Simulation summary

## gaseous MnCp(CO)2(NCMe)⁺, doublet, cation of: (acetonitrile)dicarbonyl(cyclopentadienyl)manganese
PBE0-D3(BJ)//ωB97X-D3(BJ) results
electronic energy of the sextet relative to the doublet: 0.64 eV